Calculated properties

Crystal  System  Functional  Remark  Charge state stable throughout the bandgap of 4H-SiC [e]
a Si dangling bond (backed by three C) with Al in place of the Si near the interface of SiO2 on the polar faces of 4H-SiC  0.8 Å into the 4H-SiC from interface 1, the Si face, (0001), of 4H-SiC against SiO2  hybrid DFT (HSE06)  one site in one model; shallow levels aren't counted  0.00